CLu2N2O2 (No. 194), on the lattice of Y2CN2O2
functional: r²SCAN
static relative permittivity: 13.1

O4Pb3 (No. 55)
functional: PBEsol
static relative permittivity: 26.7
observed: O4Pb3 (P42/mbc): static permittivity = 17.8 (at 400 MHz)

Sc3LiAl2 (P4/mmm)
functional: SevenNet-l3i5 (machine-learned potential)
frequency of the lowest Γ-point optical mode (negative values denote imaginary frequencies): 100.6 cm⁻¹

IrRhPt4Al6 (I4/mmm)
functional: PET-OMat-S (machine-learned potential)
atomic volume: 14.5 Å³/atom